Simulation summary

compound, space group, case, theory, remark, result
SnSiFe6Ge4, #191, -, GGA-PBEsol, -, mass density 7.548 g/cm3; average nearest-neighbor distance 2.450 Å; a-axis lattice constant 4.986 Å; unit-cell parameter c 7.891 Å; Fe-site bond length averaged over the 10 nearest neighbours 2.473 Å
Ti3SbTe6, #148, keeping the Ti3VTe6 lattice, r2SCAN+rVV10, -, D(E) averaged from about 0.2 eV below to about 0.2 eV above E_F 0.684 states/eV per atom
Li2CuSbS4, Pc, -, LC-ωPBE, -, computed smallest valence-to-conduction band gap at the same k-point 7.189 eV
Ga2Ni3IrCo2, #115, +0.75% biaxial strain parallel to (001), r²SCAN, -, D(E) averaged from about 0.2 eV below to about 0.2 eV above E_F 0.584 states/eV per atom; degree of spin polarisation around E_F -48.81 %; highest spin moment of any atom 1.791 Bohr magnetons; strain energy per atom 0.693 meV per atom; mean in-plane normal stress in the tension-positive convention 1.246 GPa
CsCuBr2I, I4/mmm, -, PET-OMAD-S (machine-learned potential), -, V/N 31.7 Å^3/atom
Lu2Si2Se7, #12, -, HSE, -, mass density 5.242 g/cm3; average nearest-neighbor distance 2.354 Å; a-axis lattice constant 9.055 Å; b-axis length 11.22 Å; unit-cell parameter c 6.118 Å; conventional unit cell angle β 102.3 deg
Zn2Ba4PNAs2, #6, -, r2SCAN50, "doubtful: the step to a band edge, which was taken from another method's bands, may not hold here", computed band gap 3.37 eV
CdAg2SiS3Te, #1, -, PET-OMat-S (machine-learned potential), -, V/N 25.0 Å^3/atom
GaRuCaBaO6, #216, -, r²SCAN, not the ground state, V/N 12.1 Å^3/atom
Mo4Nb2Ta, #160, -, PET-OMAD-S (machine-learned potential), -, V/N 16.7 Å^3/atom
CoFe3, #71, +3% biaxial strain parallel to (010), r²SCAN, -, first-shell Fe bond distance (max.) 2.578 Å; ε_⊥ (normal to the (010) plane) -1.998 %
CrFrF6, #166, antiferromagnetic order between adjacent (0001) planes, HSE, -, magnetization M 0.00 μB per atom